First-principles data

Within DFT-r2SCAN, Bi2Mg4AsPO12 (No. 38) (at 3 GPa) is found to have a volume of 12.3 A^3/atom. Within DFT-PBEsol, ZnPt4Co (No. 123) is found to have a net spin moment of 0.45 μ_B/atom. Within DFT-PBEsol, Al4TaTi3 (No. 5) is found to have a wavenumber of the lowest-lying optical phonon at the Brillouin zone centre (negative if imaginary) of 104.0 cm-1, a total EPC strength λ of 0.640 and a 300 K electron mean free path of 1.895 nm. Rb2SnF2Cl4 (C2/m) was studied in DFT-PBEsol, where its electron band mass equals 0.70 m0. BiSbSeTe2 (P2/m) was studied in BEEF-vdW (remark: without LO-TO splitting), where its highest phonon wavenumber at q = 0 (without LO–TO splitting) equals 161 cm-1. TaSiGe (No. 153) was studied in AM05, where its DOS within ~0.2 eV of EF equals 0.353 states/eV per atom. FeBaAsO6 (No. 149) (cell parameters taken from BaRuAsO6) was studied in r2SCAN+rVV10, where its net spin moment equals 0.33 μ_B/atom. GaCaBa (No. 129) was studied in PET-OMAD-S (machine-learned potential), where its C44 equals 15.19 GPa, its Poisson's ratio (Voigt–Reuss–Hill average) equals 0.221, its polycrystalline P-wave velocity equals 3.140 km s⁻¹, its speed of sound (shear waves, polycrystal) equals 1.879 km s⁻¹ and its Debye temperature from elastic constants equals 190.9 K.